Simulation summary

## diamond cubic Si (Fd-3m), interstitial Si, charge +1, spin 1/2, about C3v symmetry, nucleus: Si with 4 Si at 2.35 to 2.39 Å, 5.19 Å from the atom with the most spin
DD-PBE0 on HSE06 geometries results
remark: this charge is never the stable one; rough, as it's sensitive to the k-mesh; the isotropic part lacks core polarization
isotropic ²⁹Si hyperfine parameter A$_{iso}$: -8.09 MHz
²⁹Si anisotropic HFCC A$_{aniso}$ (A∥ = A$_{iso}$ + 2A_aniso): -1.60 MHz